Calculated properties

- Mg on Ga's site with added H near the interface of amorphous Al2O3 on amorphous InGa3Zn2O8, 2.3 Å into the amorphous InGa3Zn2O8 from interface 1: r²SCAN (remark: one site in one model; this method missed its lab check) d(O-H), q = 0 0.973 Å, ωe of the O-H stretch, charge state 0 3594 cm⁻¹, anharmonically corrected O-H stretching frequency, q = 0 3386 cm⁻¹, harmonic ν(O-D) at q = 0 2617 cm⁻¹, anharmonic fundamental O–²H stretch wavenumber, charge state 0 2506 cm⁻¹